DFT results

PET-MAD-S 1.6 (machine-learned potential) gives Hf$_2$MoPtSi$_2$ (Pmn2$_1$, orthorhombic) a ΔH$_f$ of -0.9 eV atom⁻¹.